{"formula": "cubic BAs", "sg": "F-43m", "case": "(110) surface, 8.5 Å film", "xc": "revPBE", "remark": "doubtful: it includes the strain energy of another functional's geometry", "specific surface energy [J m-2]": 1.34}
{"formula": "Mg2Zn2S3Se(11-20) surface", "sg": "P3m1", "case": "5.9 Å slab", "xc": "PBEsol", "specific surface energy [J m-2]": 0.54}
{"formula": "tantalum arsenide(1 0 0) surface", "sg": "I4_1md", "case": "6.9 Å slab", "xc": "PBEsol", "remark": "doubtful: it includes the strain energy of another functional's geometry", "specific surface energy [J m-2]": 2.47}
{"formula": "NbMn2Al intermetallic", "sg": "Fm-3m", "case": "(1 1 0)-oriented surface, 6.4 Å slab", "xc": "PBE", "specific surface energy [J m-2]": 2.26}
{"formula": "cobalt zinc telluride (CoZnTe2)", "sg": "R3m", "case": "(11-20)-oriented surface, 6.2 Å slab", "xc": "MACE-MPA-0 (machine-learned potential)", "specific surface energy [J m-2]": 0.22}
{"formula": "WSiGe(0 1 0) surface", "sg": "Pmmn", "case": "4.0 Å slab", "xc": "PET-OMat-S (machine-learned potential)", "specific surface energy [J m-2]": 1.73}
{"formula": "BaCd2SbBi(11-20) surface", "sg": "P3m1", "case": "9.9 Å slab", "xc": "SevenNet-l3i5 (machine-learned potential)", "specific surface energy [J m-2]": 0.29}
{"formula": "indium(III) oxide(1 0 0) surface", "sg": "C2/m", "case": "5.8 Å slab", "xc": "PBEsol", "specific surface energy [J m-2]": 0.84}
{"formula": "chalcopyrite magnesium silicon nitride(1 1 0) surface", "case": "8.1 Å slab", "xc": "MACE-MPA-0+D3(BJ) (machine-learned potential)", "specific surface energy [J m-2]": 2.75}
{"formula": "zinc-blende FeN", "sg": "F-43m", "case": "(110) surface, 7.5 Å film", "xc": "revPBE", "remark": "doubtful", "specific surface energy [J m-2]": 1.32}
{"formula": "tantalum vanadium oxide (TaVO5)", "sg": "P2_1/m", "case": "(0 1 0)-oriented surface, 9.3 Å slab", "xc": "PBEsol", "specific surface energy [J m-2]": 0.73}
{"formula": "MnP-type platinum monogermanide(0 0 1) surface", "case": "9.1 Å slab", "xc": "optB88-vdW", "remark": "doubtful: it includes the strain energy of another functional's geometry", "specific surface energy [J m-2]": 1.16}
{"formula": "tungsten molybdenum carbide (WMoC)", "sg": "Pna2_1", "case": "(0 1 0)-oriented surface, 12.2 Å slab", "xc": "MACE-MPA-0 (machine-learned potential)", "specific surface energy [J m-2]": 3.23}
{"formula": "face-centered cubic tin(1 1 0) surface", "case": "8.4 Å slab", "xc": "PBEsol", "specific surface energy [J m-2]": 0.49, "experiment": "Sn (phase not stated): mean surface energy 0.685 J/m² (at high temperature, zero creep)"}
{"formula": "Fe2Mn intermetallic", "sg": "I4/mmm", "case": "(0 0 1)-oriented surface, 10.6 Å slab", "xc": "MEAM (force field)", "specific surface energy [J m-2]": 2.30}
{"formula": "magnesium tin oxide (MgSn2O5)", "sg": "Cmcm", "case": "(0 0 1)-oriented surface, 10.2 Å slab", "xc": "rigid-ion Morse (force field)", "specific surface energy [J m-2]": 1.99}
{"formula": "indium gallium phosphide (InGaP2)", "sg": "P3m1", "case": "(11-20)-oriented surface, 6.0 Å slab", "xc": "PBEsol+D3", "remark": "doubtful: it includes the strain energy of another functional's geometry", "specific surface energy [J m-2]": 0.85}
{"formula": "SrMg2Bi2", "sg": "P-3m1", "case": "(11-20) surface, 9.6 Å film", "xc": "PET-MAD-S 1.6+D3(BJ) (machine-learned potential)", "specific surface energy [J m-2]": 0.73}
{"formula": "tungsten titanium oxide (WTiO4)", "sg": "P2/c", "case": "(0 0 1)-oriented surface, 9.8 Å slab", "xc": "PBE", "specific surface energy [J m-2]": 0.67}
{"formula": "CuZr2", "sg": "C2/m", "case": "(110) surface, 12.0 Å film", "xc": "PET-OMat-S (machine-learned potential)", "specific surface energy [J m-2]": 1.62}
{"formula": "In4Te3", "sg": "R-3m", "case": "(10-11) surface, 11.1 Å film", "xc": "r2SCAN", "remark": "doubtful: it includes the strain energy of another functional's geometry", "specific surface energy [J m-2]": 0.28}
{"formula": "Fe2CuNi intermetallic", "sg": "P4/mmm", "case": "(1 1 0)-oriented surface, 7.1 Å slab", "xc": "vdW-DF-cx", "remark": "doubtful: it includes the strain energy of another functional's geometry", "specific surface energy [J m-2]": 2.48}
{"formula": "copper(1 1 1) surface", "case": "12.4 Å slab", "xc": "PBEsol", "specific surface energy [J m-2]": 1.59, "experiment": "Cu (Fm-3m): mean surface energy 1.65 J/m² (solid-vapour)"}
{"formula": "NbW3Ti2C6", "sg": "C2/m", "case": "(010) surface, 13.8 Å film", "xc": "PET-OMAD-S (machine-learned potential)", "specific surface energy [J m-2]": 3.00}
{"formula": "AgAl intermetallic", "sg": "R-3m", "case": "(11-20)-oriented surface, 10.2 Å slab", "xc": "EAM (force field)", "specific surface energy [J m-2]": 1.13}
{"formula": "Heusler LiAg2In(1 1 0) surface", "sg": "Fm-3m", "case": "9.4 Å slab", "xc": "PBEsol", "remark": "doubtful: it includes the strain energy of another functional's geometry", "specific surface energy [J m-2]": 0.83}
{"formula": "GeSiN2O", "sg": "P21", "case": "(100) surface, 4.8 Å film", "xc": "MACE-MPA-0 (machine-learned potential)", "specific surface energy [J m-2]": 1.51}
{"formula": "WNb intermetallic", "sg": "Cmmm", "case": "(1 0 0)-oriented surface, 11.2 Å slab", "xc": "PET-OMat-S (machine-learned potential)", "specific surface energy [J m-2]": 3.06}
{"formula": "half-Heusler ScAuSn(1 1 0) surface", "case": "9.1 Å slab", "xc": "PET-MAD-S 1.6 (machine-learned potential)", "specific surface energy [J m-2]": 1.39}
{"formula": "BaSrNF(11-20) surface", "sg": "R3m", "case": "5.8 Å slab", "xc": "SevenNet-l3i5 (machine-learned potential)", "specific surface energy [J m-2]": 0.70}
{"formula": "GaAl2Sb3", "sg": "P3m1", "case": "(11-20) surface, 6.5 Å film", "xc": "WC", "remark": "doubtful: it includes the strain energy of another functional's geometry", "specific surface energy [J m-2]": 0.65}
{"formula": "AlInO3", "sg": "R3c", "case": "(11-20) surface, 5.2 Å film", "xc": "PBE+D3(BJ)", "remark": "doubtful: it includes the strain energy of another functional's geometry", "specific surface energy [J m-2]": 1.45}